I₂La₂Te (space group R3̄m) by r2SCAN+D4 => ΔHf -1.75 eV/atom
Rh₄Si₂Y (space group P4₂/mnm) by r2SCAN+rVV10 => ΔHf -0.93 eV/atom
LaPt3Si (space group P4mm) by DFT-r2SCAN => theoretical density 13.33 g/cm3, E_hull (compound itself excluded from the hull) -51 meV atom⁻¹, cohesive energy (E_coh) 6.30 eV/atom, density of states at the Fermi level 0.62 per eV per atom
TiCuP (space group Pnma) by DFT-r2SCAN => calculated bandgap 0.00 eV
CsGaO₂ (space group Cmc2₁) by DFT-r2SCAN (remark: without LO-TO splitting) => highest phonon wavenumber at q = 0 (without LO–TO splitting) 858 cm^-1
CaI₃Tl (space group R3̄) by DFT-HSE06 => calculated minimum direct band gap 4.13 eV, calculated band gap including spin-orbit coupling 3.72 eV
B₂BaGeO₆ (space group R3̄), temperature: 300 by Boltzmann equation in PET-OMat (on a structure that the potential relaxed and DFT didn't) => direction-averaged lattice thermal conductivity at 300 K from the phonon BTE with a machine-learning interatomic potential 4.70 W/m·K, κph at 300 K along the most thermally conductive direction, from the BTE using a machine learning potential (MLP) 5.20 W/m·K, LTC in the most thermally resistive direction at 300 K from the phonon Boltzmann equation with MLIP force constants 3.60 W/m·K, κL anisotropy (max/min) at 300 K from the phonon BTE with an ML potential 1.42, average isotopically pure lattice thermal conductivity at 300 K (BTE, machine-learning potential) 4.70 W/m·K, average phonon broadening relative to mode frequency at 300 K from the BTE with a machine-learning force field 2.0 %
BaZnB2O5 (space group C2) by DFT-r2SCAN (remark: without LO-TO splitting) => highest phonon wavenumber at q = 0 (without LO–TO splitting) 1349 cm^-1
SrAu2GeS4 (space group I222) by DFT-PBE => calculated minimum direct band gap 1.46 eV
CaMg2Bi2 (space group P63/mmc), compare: structure by DFT-PBEsol => Eg (PBEsol) 0.21 eV
2H-NaS₂Ta, temperature: 300 by DFT-r2SCAN => largest principal value of the r2SCAN BTE lattice thermal conductivity tensor at 300 K 26.14 W/m·K, r2SCAN phonon thermal conductivity κph in the direction of poorest heat conduction at 300 K 5.68 W/m·K, maximum-to-minimum directional phonon thermal conductivity ratio at 300 K from the r²SCAN functional 4.6, average lattice thermal conductivity κL at 300 K without isotope scattering (Boltzmann transport equation, r2SCAN) 19.43 W/m·K, r2SCAN average phonon linewidth-to-frequency ratio at 300 K 0.7 %, fraction of the phonon thermal conductivity carried by interband tunneling at 300 K (r2SCAN BTE) 0.0 %
ScHf3BN3 (space group Pm-3m) by DFT-PBEsol => logarithmic average phonon frequency ω_log 36.1 meV, electron–phonon coupling constant times mean square phonon energy 586 meV²